amorphous Si44O66 (SiOₓ, x = 1.5), reaction Si-O + HF → Si-F + H-O of one molecule with one Si-O bond, at one 1.63 Å bond picked as typical, with the attacked Si bonded to 3 O and 1 Si, and the leaving O to 2 Si at an angle of 146° to the bond, before the molecule comes
functional: r2SCAN+rVV10
remark: the glass is a bond-switching model
Bader atomic charge Q of the attacked silicon centre: 2.58 e
net Bader charge on the departing O: -1.65 e

MgO [Fm-3m], Se on O's site
functional: DD-RSH-CAM
remark: a further charge may be stable
lowest stable charge state: 0.00 e

antipolar Pbca ZrO2 (010) slab in vacuum (6 cation layers), orientation referred to a 10.1 Å × 5.3 Å × 5.1 Å cell, in-plane strain εxx = εyy = +3%, uncovered faces
functional: r2SCAN+rVV10
remark: not checked against measurements; it may have no barrier to the lower form; only metastable
ECN of cation layer 1 from each surface, averaged over the two sides: 4.9
ECN of cation layer 2 from each surface, averaged over the two sides: 6.5
ECN of cation layer 3 from each surface, averaged over the two sides: 6.6

cubic CeO2, interstitial As atom
functional: HSE06
remark: a lower state may be missing; this method missed its lab check on levels
spectral width of the emission at room temperature (h⁺ capture, initial q = +2): 0.61 eV

gas-phase reaction La(OMe)3 → La(OMe)2 + OMe
functional: CCSD(T)//PBE0-D3(BJ)
remark: not checked against measurements
DH_298 (bond dissociation enthalpy): 445.4 kJ/mol

H-capped Si(100)-(2×1) dimer surface, one H per dimer atom, after Br substitution of 1.7 H per square nanometre, 1.18 nm² slab cell
functional: HSE06//r2SCAN+rVV10
remark: r2SCAN+rVV10 missed its lab check on level shifts
shift of the vacuum level from the unmodified surface, relative to the potential deep in the slab: 0.42 eV

β-Si3N4(0001) termination carrying 6.0 NH2 + 6.0 NH per nm², surface N atom (bonded to H and Si, and to C of the adsorbate; accepting an H bond from N, donating an H bond to N; level with the adsorbate-free surface's top heavy atom) beside reacted CH2 (turned into CH3 (with H from the slab, on N)), adsorbate coverage of 0.67 per nm²
functional: PBEsol ΔSCF on r2SCAN+rVV10 geometries
remark: its lab check passed, but had no case like this; other products may be lower
nitrogen 1s ionisation energy referred to the adsorbate-free surface's vacuum level after calibration against a single measured line: 401.95 eV
N 1s core-level shift with respect to the substrate line: 1.40 eV

amorphous SiO2 with 4.1 OH/nm², reaction [C5H13O2Si]* + Mo(PhEt)2 → [C5H13O2Si]Mo(PhEt)* + PhEt (Mo(PhEt)2 = bis(ethylbenzene)molybdenum) at a full inhibitor layer of trimethoxy(propyl)silane (bound by Si(nPr)(OMe)3 + H* → SiC5H13O2* + CH4O; 2.8 per nm²), less one molecule per cell,, in-plane cell area 1.45 nm²
functional: r2SCAN+rVV10
remark: not checked against measurements; one patch of a glass that a learned potential made; the slab has a lower form
ΔE_rxn (separated reactants → separated products): 1.96 eV

indium gallium oxide (amorphous, 1 In per 5 Ga), 12 In atoms, pristine structure from quench run 1
functional: r²SCAN
remark: not checked against measurements; a learned potential made the glass
standard deviation of per-atom In 1s binding-energy shifts in the initial-state approximation: 0.32 eV
most negative In 1s core-level binding-energy shift from the average (initial-state approximation): -0.58 eV
max. initial-state In 1s BE shift (vs. the mean of these In atoms): 0.42 eV

the gas-phase dissociative electron attachment e⁻ + In(CF3)3 → In(CF3)2 + CF3⁻
functional: ωB97M-V//ωB97X-D3(BJ)
remark: not checked against measurements
thermodynamic threshold (T = 0 K): 0.70 eV

In-Ga-Zn oxide (amorphous, 4:1:1 metal atomic ratio), O atom (neighbours Zn at 1.93 Å (which has 4 O), Zn at 1.94 Å (4 O), In at 2.01 Å (5 O), Zn at 2.16 Å (5 O)), defect-free, melt-quenched sample 1, broadened by 1 eV, energy scale aligned to the experimental peak of ZnO
functional: LAK with a full core hole on r2SCAN geometries
remark: such values missed their lab check; a learned potential made the glass
E_onset (O K-edge, σ = 0.25 Mb): 531.56 eV
normalized first moment of the O K-edge XAS spectrum over 528–548 eV: 538.92 eV
1st peak energy in O K-XANES (of 4 peaks): 533.8 eV
E_peak (O K-edge XAS, 2nd of 4 peaks): 537.3 eV
oxygen K-edge NEXAFS peak position (3rd peak out of 4): 539.7 eV
4th peak energy in O K-XANES (of 4 peaks): 547.1 eV

amorphous InGaZnO4, O atom (bonded to 3 Ga; 3.96 Å from the defect) at an O vacancy (charge 0; the missing O was bonded to 1 In and 2 Zn; nearest metals Zn at 1.9 Å, In at 1.9 Å, Zn at 2.3 Å, Ga at 2.8 Å and Ga at 3.0 Å)
functional: r²SCAN
remark: not checked against measurements; a learned potential made the glass; with the core hole its sign may differ
initial-state chemical shift of the O 1s binding energy from its mean in the defect-free film: 0.89 eV
O 1s binding energy shift in the initial-state approximation, relative to the same atom without the defect: -0.01 eV

fluorinated wurtzite ZnO(10-10), with 11.9 F per nm², reaction Zn* + 2 F* + Hhfac(g) → Zn vacancy + ZnF(hfac)(g) + HF(g) at a top Zn atom (originally bonded to 4 F and 1 O), 1.34 nm² cell
functional: HSE06-D3(BJ)//r2SCAN+rVV10
remark: r2SCAN+rVV10 missed its lab check on which materials etch; the surface is metastable, as it has a lower form
ΔE_rxn per atom removed (overall reaction): 2.07 eV

In-Ga-Zn oxide (amorphous, 1:4:1 metal atomic ratio), Ga atom (bonded to 5 O at 1.89 to 2.00 Å), pristine structure from quench run 2
functional: HSE06 on r2SCAN geometries
remark: such values missed their lab check; a learned potential made the glass
gallium-71 quadrupolar coupling C_Q: 12.0 MHz

indium gallium oxide (amorphous, 2 In per 1 Ga), O atom (bonded to 1 In and 2 Ga; 3.97 Å from the defect) at interstitial H (charge -1; as H on metal; nearest metals In at 1.9 Å, In at 1.9 Å, Ga at 2.5 Å, Ga at 2.6 Å and In at 3.2 Å)
functional: HSE06 on r2SCAN geometries
remark: such values missed their lab check; a learned potential made the glass; usually not the lowest form at this charge; includes a lasting rearrangement of the glass
¹⁷O quadrupole coupling constant (C_Q): 6.15 MHz

an isolated pair of neutral H and Cl atoms, lowest electronic state found, relative to the separate atoms
functional: scalar-relativistic r2SCAN
remark: not checked against measurements
potential energy of interaction with the atoms 0.05 Å apart: 3523.2 eV
potential energy of interaction with the atoms 0.07 Å apart: 2260.0 eV
potential energy of interaction with the atoms 0.1 Å apart: 1353.8 eV
potential energy of interaction with the atoms 0.125 Å apart: 955.0 eV
potential energy of interaction with the atoms 0.15 Å apart: 706.2 eV
potential energy of interaction with the atoms 0.2 Å apart: 427.8 eV

CH3CH2CH adsorbed on Si-terminated TaSi2(10-12)
functional: rev-vdW-DF2
remark: this method missed its lab check
formation energy relative to CH4(g) and H2(g): 1.71 eV

reaction [Hf(OH)4(H2O)2] + H3PO4 ⇌ [Hf(HPO4)(OH)2(H2O)3] + H2O in aqueous solution, ligand, in any protonation state: phosphate
functional: ωB97M-V/SMD//B3LYP-D4 with no outer waters
remark: not checked against measurements, and ωB97M-V/SMD's mean absolute error on binding constants is 8.1 log units
common logarithm of the reaction equilibrium constant at 25 °C: 11.1
standard Gibbs free energy of reaction at 25 °C: -63.6 kJ/mol

Ge(100)-(2×1):H, one H per surface dimer atom, reaction Ge-H* + SiMe3(NMe2) → Ge-NMe2* + SiHMe3 (ligand's swap with surface hydrogen), in-plane supercell area 1.28 nm²
functional: ωB97M-V//r2SCAN+rVV10
remark: not checked against measurements
energy barrier measured from the adsorbed state: 1.72 eV
apparent activation energy (TS relative to the separated reactants): 1.21 eV
barrier for the back reaction of the adsorbed products: 1.22 eV
energetic span of the reaction path, desorption included (largest rise from any state to a later one): 1.72 eV

amorphous TiO2 with 4.1 OH per nm², tricarbonyl(trimethylenemethane)ruthenium adsorbed on a full inhibitor layer of acetic acid (bound by AcOH + OH* → C2H3O2* + H2O; 4.1 per nm²), 1.46 nm² cell
functional: r2SCAN+rVV10
remark: not checked against measurements; one patch of a glass that a learned potential made
ΔE_ads for the molecularly adsorbed state (negative = stable): -0.79 eV

oxidative reaction of CH3C(O)OOH with the Ge–Ge linkage of Ge(GeH3)F2–GeH3 (a molecular model of germanium) in aqueous medium, with 3 extra water molecules treated explicitly, 1 mol L⁻¹ etchant, oxidation via a multistep mechanism
functional: ωB97M-V/C-PCM//B3LYP-D4
remark: this method missed its lab check; the change with temperature is unreliable; ωB97M-V's barriers for Ge and SiGe are far above those from measured etch rates
log10 of the Eyring rate constant per bond (s⁻¹) at 80 °C and 1 M etchant: -6.8

clean (2×2)-reconstructed GaAs(111)B surface, reaction Al(CH3)3(g) → Al(CH3)2* + CH3* (dissociative adsorption) at two atoms of one trimer (bare As and bare As), in-plane supercell area 1.66 nm²
functional: transition-state theory on HSE06-D3(BJ)//r2SCAN+rVV10
remark: r2SCAN+rVV10 missed its lab check on barriers
log₁₀ of the rate of crossing the barrier from the gas, per free site, in s⁻¹, at p = 1 Torr and T = 400 °C: -5.1
log₁₀ of the rate of crossing the barrier from the gas, per free site, in s⁻¹, at p = 1 Torr and T = 550 °C: -4.0
log₁₀ of the rate of crossing the barrier from the gas, per free site, in s⁻¹, at p = 1 Torr and T = 700 °C: -3.2
log10 k (s⁻¹) for barrier crossing from the adsorbed state, 400 °C: 1.3
log10 k (s⁻¹) for barrier crossing from the adsorbed state, 550 °C: 3.3
log10 k (s⁻¹) for barrier crossing from the adsorbed state, 700 °C: 4.6

short-circuited TiN(111)/Hf0.5Zr0.5O2(001)/TiN(111) capacitor with a polar Pca2_1 film and Ti-terminated electrodes, thickness 8 cation planes, ordered alloy, NaCl-type TiN strained to the film, abrupt single-domain model, cubic fluorite as the polarization reference, top interface with 1/2 additional O per outermost cation, polarization down (away from the top)
functional: LDA on r2SCAN+rVV10 geometries
remark: the same calculation in HSE06 missed its lab check; the film became distorted at an interface
electron injection barrier at the electrode from which the polarization points away: 0.55 eV
EC − EF at the interface that the polarisation points towards: 0.44 eV
EF − EV at the interface that the polarisation points away from: 3.42 eV
depth of the valence-band maximum below the electrode Fermi level (P toward the interface): 3.53 eV

zinc-blende InAs, interstitial Li atom, in the q = +1 charge state
functional: PBEsol
Li–As distance to the 4 nearest As neighbors: 2.65 Å
Li–In distance to the 6 nearest In neighbors: 3.13 Å